| crystal | space group | case | method | interfacial adhesion work W_adh with α-alumina (0001) (DFT, r²SCAN+rVV10) [J/m2] | wetting ratio on sapphire(0001) (r2SCAN+rVV10) | interfacial energy with sapphire(0001) (r2SCAN+rVV10) [J/m2] |
|---|---|---|---|---|---|---|
| Zr3P | Pnma | partner: sapphire(0001) | r2SCAN+rVV10 | 2.28 | 0.53 | 1.99 |